* TaMoAs2I2 (Cm), -1% uniaxial strain along [010]: PBE+D3(BJ) lattice constant a 12.89 Å, b 3.454 Å, c lattice constant 6.067 Å, density ρ 8.475 g/cm^3, ⟨dNN⟩ 2.623 Å, minimum first-shell distance around Mo 2.547 Å
* Pt4SiGe3 (Pm), -1% biaxial strain in the (100) plane: GGA-PBEsol near-Fermi-level density of states (DOS, window half-width ≈ 0.2 eV) 0.235 states/eV per atom, elastic strain energy 2.256 meV/atom, mean in-plane stress σ∥ (positive = tensile) -2.260 GPa
* ThTi2O6 (C2/c): HSE calculated direct band gap 5.061 eV
* fcc tantalum: MACE-MPA-0 (machine-learned potential) (remark: doubtful: the cell is unstable against strain in DFT) C11 85.87 GPa, C12 230.7 GPa, C44 -9.10 GPa
* Mo₅Ag (P2/m, #10), ε_[001] = +2%, uniaxial: GGA-PBE near-Fermi-level density of states (DOS, window half-width ≈ 0.2 eV) 0.675 states/eV per atom, elastic strain energy 2.871 meV/atom, applied uniaxial stress (σ > 0 for tension) 2.769 GPa
* antiperovskite Ti₃AlN: GGA-PBEsol softest optical mode frequency at q = 0 (negative if unstable) 120.4 1/cm
* TlBPAs (R3m, #160), -1% biaxial strain parallel to (11-20): GGA-PBEsol lattice constant a 3.727 Å, c lattice constant 19.27 Å, density ρ 6.830 g/cm^3, ⟨dNN⟩ 2.136 Å, minimum first-shell distance around As 2.225 Å, maximum first-shell bond length around arsenic 2.261 Å
* Hf₅CN₄ (R-3m, #166): GGA-PBEsol heat of formation -2.0 eV/atom